Crystal & Symmetry & Case & Theory & Remark & ³⁹K isotropic hyperfine parameter a [MHz] & b for ³⁹K (A∥ = a + 2b) [MHz] \\
\hline
hexagonal GaN & - & Ga-site K (K$_\text{Ga}$), charge 0, spin 1, about Cs symmetry, nucleus: K with 5 N at 2.35 to 3.05 Å, part of the defect, 2.35 Å from the atom with the most spin & PBEsol on HSE06 geometries & the isotropic part lacks core polarization & -3.74 & 2.29 \\
wurtzite AlN & P6$_3$mc, hexagonal & Al-site K (K$_\text{Al}$), charge +1, spin 3/2, about C3v symmetry, nucleus: K with 5 N at 2.33 to 2.92 Å, part of the defect, 2.33 Å from the atom with the most spin & HSE & a state with opposed spins is lower; the ground state is unsure; the isotropic part lacks core polarization & 21.5 & -1.71 \\